Computed values

transition-state theory on optB88-vdW//r²SCAN+rVV10 gives the reaction AlCl3 → AlCl2* + Cl* at a full inhibitor layer of butanethiol (bound by BuSH → C4H9* + S* + ½ H2; 2.7 per nm²) on bare W(110) (1.48 nm² cell, gas at 10 Pa) (remark: not checked against measurements; an unconfirmed saddle; the inhibitors move aside, over an unknown barrier; with estimated vibrations) a Arrhenius activation energy of the reaction from the adsorbed state (250 °C) of 0.37 eV, a log10 of the rate constant of the reaction from the adsorbed state in s⁻¹ (250 °C) of 9.6, a log10 of the reverse rate constant in s⁻¹ (250 °C) of 8.5 and a log10 of the forward rate per site in s⁻¹, ignoring the reverse reaction (250 °C) of 4.3. r²SCAN molecular dynamics predicts that the N PKA in trisilicon tetranitride (β-Si3N4 type, PKA site: off 3-fold axes, CN = 3 (Si), cell: 182 atoms, 0 K, PKA direction: [-0.17 0.03 0.14 1], angle to a PKA→neighbor bond vector = 56°, impact parameter b = 1.4 Å for Si at 1.0 Å along the recoil direction, E_PKA = 20.6 eV, one trajectory) has a kinetic energy of the struck atom (at 2.67 fs) of 18.52 eV, a kinetic energy of the struck atom (at 4.02 fs) of 16.71 eV, a kinetic energy of the struck atom (at 5.41 fs) of 14.99 eV, a kinetic energy of the struck atom (at 7.64 fs) of 12.77 eV, a kinetic energy of the struck atom (at 11.77 fs) of 9.51 eV and a kinetic energy of the struck atom (at 17.56 fs) of 8.23 eV. PBE0-D3(BJ) gives gaseous Sc(dmp)3 (dmp: 3-dimethylaminopropyl) a shortest Sc-C distance (centre to ligand) of 2.268 Å, a longest Sc-C distance (centre to ligand) of 2.291 Å, a shortest Sc-N distance (centre to ligand) of 2.451 Å, a longest Sc-N distance (centre to ligand) of 2.678 Å, an intrinsic atomic orbital charge on the central Sc of 1.33 e and a Bader charge on the central Sc of 1.95 e. DD-PBE0 on HSE06 geometries predicts that substitutional silver in diamond cubic elemental silicon (q = 0, S = 1/2, approximate Cs symmetry) (remark: not the lowest state that a search found; not HSE06's ground state; may be spin-contaminated; sensitive to the k-mesh) has a net spin on all the Ag atoms of 0.15 electrons and a net spin on all the Si atoms of 0.85 electrons. HSE06//r²SCAN+rVV10 predicts that hydroxylated rutile SnO2(110), with 4.7 terminal OH and 4.7 bridging OH per nm², after adsorbing 3.1 HF per nm² (1.29 nm² slab cell) (remark: sensitive to the slab's thickness) has a shift of the vacuum level from the unmodified surface (against the potential deep in the slab) of -0.06 eV. r²SCAN+rVV10 gives wurtzite GaN alloyed with Y at 16.7% of the cation sites ((0001) film with εxx = εyy = +2% in the film plane, one Ga40Y8N48 SQS supercell, all dipoles reversed together via the layered hexagonal structure) (remark: not checked against measurements) a switching barrier of 361.0 meV per formula unit and an energy of the reversed state relative to the start, with the dopants left in place of 1.0 meV per formula unit. RPBE gives interstitially dissolved N at the [001] symmetric tilt Σ5 (210) boundary in CsCl-type RuAl (solute concentration at the boundary of 1 atom/1.19 nm²) (remark: not checked against measurements) a segregation energy from an interstitial site in bulk RuAl (negative if bound) (most stable site) of -0.13 eV. PBEsol ΔSCF on r²SCAN+rVV10 geometries predicts that a surface N atom (bonded to 3 H and Hf; donating an H bond to O; 0.9 Å above the adsorbate-free surface's top heavy atom) beside reacted acetylacetone (enol) (split into C5H7O2 (on Hf) and H (on N)) on monoclinic HfO2(001) after amination, with bridge-bonded NH2 at 3.8 nm⁻² and bridge-bonded OH at 3.8 nm⁻² (surface coverage 0.95 nm⁻²) (remark: its lab check passed, but had no case like this; the surface is metastable, as it has a lower form; other products may be lower) has a core-level N 1s binding energy (from the vacuum level of the adsorbate-free surface, calibrated to one measured line) of 404.88 eV. B2GP-PLYP-D3(BJ)//ωB97X-D3(BJ) gives the Au + Cl dissociation channel of the isolated AuCl molecule (remark: not checked against measurements) a bond dissociation energy at 0 K of 2.84 eV. r²SCAN gives titanium(III) nitride [Fm-3m, No. 225] (relaxed [111] tensile loading at a fixed hydrostatic pressure of 4 GPa, with the pressurized crystal as the stress and strain reference) (remark: past the first instability in r2SCAN) a volume change (at 47.5% tensile strain) of 32.4 %. LAK gives the O site occupied by C in a stack of amorphous Al2O3 between two TiN(001) contacts with an extra 5.2 O per nm² (site coordinated to 2 Al and 1 Ti, 2.0 Å from the electrode's surface plane at interface 1, 8.6×10¹³ cm⁻²) (remark: one site in one model; another form of the defect shifts it differently; only its sign was checked against measurements) a shift of the electron barrier (positive if the effective work function rises) of 0.00 eV. HSE06 on r²SCAN geometries gives an In atom (bonded to 5 O; 3.67 Å from the defect) at an O vacancy (charge +2; the missing O was bonded to 1 Ga and 3 Zn; nearest metals Zn at 2.2 Å, Zn at 2.4 Å, Ga at 2.7 Å, Zn at 2.9 Å and In at 3.5 Å) in amorphous In-Ga-Zn oxide (In:Ga:Zn = 1:2:1) (remark: such values missed their lab check, which had only other elements; a learned potential made the glass) a quadrupole coupling C_Q of ¹¹⁵In of -142 MHz. r²SCAN+rVV10 gives the reaction O-H* + Hf(NMe2)4 → O-Hf(NMe2)3* + HNMe2 (Hf(NMe2)4 = tetrakis(dimethylamido)hafnium) at a full inhibitor layer of trimethoxy(propyl)silane (bound by Si(nPr)(OMe)3 + H* → SiC5H13O2* + CH4O; 1.6 per nm²) on amorphous Ta2O5 with 4.7 OH per nm² (1.27 nm² cell) (remark: one patch of a glass that a learned potential made; other bonds change too; the slab has a lower form) a Bader charge of the reacting O atom at the transition state of -1.29 e, a Bader charge of the reacting H atom at the transition state of 0.56 e, a Bader charge of the reacting Hf atom at the transition state of 2.53 e and a Bader charge of the reacting N atom at the transition state of -1.24 e. LAK on r²SCAN geometries gives an O atom (bonded to 3 Ga; 2.67 Å from the defect) at an O vacancy holding two H (charge +2; as one H on metal and a hydroxyl; the missing O was bonded to 3 Ga; nearest metals Ga at 1.8 Å, Ga at 1.9 Å, Ga at 2.2 Å, Ga at 2.8 Å and Ga at 2.9 Å) in am-Ga2O3 (remark: such values missed their lab check; a learned potential made the glass) a quadrupole coupling C_Q of ¹⁷O of 4.80 MHz. PBEsol at r²SCAN's lattice gives carbon-site boron paired with fluorine in an interstitial position in 4H-carborundum (4H polytype, charge 0, Cs symmetry, local vibrational mode: the 2nd highest of 2, in a phonon gap) (remark: its lab check passed, but had no case like this) a harmonic wavenumber of 659 cm-1. ωB97M-V//r²SCAN+rVV10 predicts that adsorbed HI on hydroxylated alpha-Al2O3(0001), 15.3 bridging OH/nm² (non-dissociative adsorption, θ = 0.73 nm⁻²) (remark: not checked against measurements; at best metastable, as a reacted form is lower in r2SCAN+rVV10) has an adsorption energy (negative if bound) of -0.43 eV. r²SCAN+rVV10 predicts that Pca2₁ HfO2 with 6.25% Ce on the cation sites ((001)-oriented film at +2% biaxial strain, single Hf30Ce2O64 special quasirandom structure, lowest unconstrained polarization-switching path found for 32 formula units) has a volume per cation site (at the transition state) of 34.78 Å³ and a computed band gap (at the transition state) of 2.33 eV. r²SCAN predicts that the Σ51 (117)[1-10] symmetric tilt grain boundary in rock-salt TiC has a shortest C-C distance of 1.39 Å, a shortest C-Ti distance of 1.99 Å and a shortest Ti-Ti distance of 2.87 Å. r²SCAN+rVV10 predicts that a C atom (bonded to H and 2 C, and to 3 Mo of the surface; one of 2 alike) of intact adsorbed MgCp2 on pristine Mo(110) (surface coverage 0.89 nm⁻²) (remark: partly dissociated, with a bond stretched by over 18%) has a bond length C-H of 1.14 Å, a bond length C-C of 1.48 Å, a shortest bond length C-Mo (to the surface) of 2.34 Å, a longest bond length C-Mo (to the surface) of 2.53 Å and a height above the adsorbate-free surface's top heavy atom of 1.9 Å. r²SCAN predicts that the (110) antiphase boundary in indium monophosphide [F-43m, No. 216] (2% biaxial in-plane compression, following lateral sliding out of the ideal configuration) (remark: not checked against measurements) has a fault energy of 501 mJ/m². ωB97M-V/C-PCM//B3LYP-D4 gives the solution-phase Si-Si bond oxidation of Si(SiH3)2(OH)-SiH3 (Si cluster model, oxidizer: H2O2, solvent: water) (6 additional explicit water molecules, 1 M etchant, stepwise oxidation) (remark: this method missed its lab check) a Gibbs energy barrier at 25 °C (largest rise from the reactants or any minimum reached first) of 94.7 kJ/mol and a log10 of the Eyring rate per bond in s⁻¹ (25 °C, 1 mol/L of etchant) of -3.8. ωB97M(2)//PBE0-D3(BJ) gives the gas-phase reaction ZnMe(OtBu) → ZnMe(OH) + Me2C=CH2 (remark: not checked against measurements) a reaction enthalpy at 298 K of 61.0 kJ/mol. r²SCAN gives magnesium-site platinum in periclase (magnesium monoxide) (most stable configuration of each charge state) (remark: the supercell may bias an open shell's anisotropy; not checked against measurements) a slope of the formation energy with tensile biaxial strain in the (001) plane (charge +1, Fermi level at the valence band top, minimum over orientations) of -124 meV/%, a slope of the formation energy with tensile biaxial strain in the (001) plane (charge +1, Fermi level at the valence band top, maximum over orientations) of 8 meV/%, a slope of the formation energy with tensile strain under uniaxial stress along [110] (charge +1, Fermi level at the valence band top, minimum over orientations) of -59 meV/% and a slope of the formation energy with tensile strain under uniaxial stress along [110] (charge +1, Fermi level at the valence band top, maximum over orientations) of 4 meV/%. harmonic transition-state theory on rev-vdW-DF2 predicts that the reaction TiCpCl3* → TiCl3* + (Cp)* on Si-terminated C54-TiSi2(111) (remark: this method missed its lab check on barriers; DFT didn't follow the whole path) has a log10 of the forward rate constant in s⁻¹ (200 °C) of 2.5, a log10 of the forward rate constant in s⁻¹ (300 °C) of 4.1, a log10 of the forward rate constant in s⁻¹ (400 °C) of 5.3 and a log10 of the reaction probability per collision from the gas (300 °C) of -8.1. r²SCAN gives an O atom (bonded to 1 Ga and 3 Zn; 2.90 Å from the defect) at interstitial H (charge -1; as H on metal; nearest metals Zn at 1.7 Å, Zn at 2.0 Å, Zn at 2.2 Å, Zn at 3.0 Å and Ga at 3.2 Å) in amorphous Ga-Zn-O with Ga:Zn = 1:5 (remark: not checked against measurements; a learned potential made the glass; usually not the lowest form at this charge; without the cell's charged background, about 0.2 eV higher per unit of positive charge; with the core hole its sign may differ) an initial-state O 1s binding-energy shift (relative to its element's mean in the defect-free film) of 0.33 eV and an initial-state O 1s binding-energy shift (relative to the same atom without the defect) of -0.15 eV. r²SCAN ΔSCF predicts that an O atom (neighbours Ga at 1.84 Å (which has 4 O), In at 2.10 Å (6 O), In at 2.12 Å (5 O); 2.5 Å from the defect) at interstitial H (charge -1; as H on metal; nearest metals Zn at 1.8 Å, In at 2.0 Å, In at 2.4 Å, Ga at 2.7 Å and Ga at 2.7 Å) in InGaZnO4 (amorphous, quench rate = 3 K/ps) (remark: not checked against measurements; a learned potential made the glass; usually not the lowest form at this charge; without the cell's charged background, about 0.2 eV higher per unit of positive charge) has a core-level O 1s binding-energy shift (relative to its element's mean in the defect-free film) of -0.31 eV. LDA gives Sr-doped tetragonal (P42/nmc) Hf0.5Zr0.5O2 with Sr on 3.12% of cation sites and compensating vacancies on 1.56% of O sites (in-plane cell vectors of the polar phase's (001) plane scaled by -3% biaxial strain, own orientation of lowest energy, one special quasi-random Zr16Hf15SrO63 cell) (remark: the same calculation in r2SCAN+rVV10 missed its lab check) a mean static permittivity (at fixed strain) of 38.3, a static permittivity normal to the film (at fixed strain, with its fourfold axis along the film's normal) of 21.0, a lowest principal static permittivity (at fixed strain) of 20.8, a middle principal static permittivity (at fixed strain) of 40.6 and a highest principal static permittivity (at fixed strain) of 53.4. ωB97X-D3(BJ) gives the saddle point of the gas-phase Si(CH3)3(OCH3) + c-(OSiH2OSiH2OSiH2OSiH2) → Si(CH3)3(OSiH2OSiH2OSiH2OSiH2OCH3) reaction (singlet path; second reactant: a molecular model of a siloxane ring of four Si; surface modeled: silica) a Si-O distance (longer forming bond) of 1.88 Å and a Si-O Mayer bond order (longer forming bond) of 0.60. r²SCAN predicts that the Σ43 (335)[1-10] symmetric tilt grain boundary in rock-salt HfN (remark: not checked against measurements) has a grain boundary energy of 1.84 J/m² and an excess volume per area of 0.76 Å. r²SCAN gives slip by 1/2[110] on (001) in TaC [Fm-3m] a slip vector length of 3.155 Å. r²SCAN-D4/SMD//B3LYP-D4 with 12 explicit outer waters predicts that the aqueous half-reaction [MoF3(OH)(H2O)2] + e⁻ ⇌ [MoF3(OH)(H2O)2]⁻ (remark: the method's mean absolute error on like measurements is 0.30 V) has a standard reduction potential vs SHE of -0.26 V. ωB97X-D3(BJ) gives gaseous As(SiMe3)Cl2⁺ (doublet, cation of: dichloro(trimethylsilyl)arsine) a Hirshfeld charge on the As atom of 0.41 e, a Hirshfeld charge on the trimethylsilyl ligand of 0.54 e, a Hirshfeld charge on each Cl atom of 0.03 e, a Hirshfeld spin population on the As atom of 0.57, a Hirshfeld spin population on the trimethylsilyl ligand of 0.20 and a Hirshfeld spin population on each Cl atom of 0.12.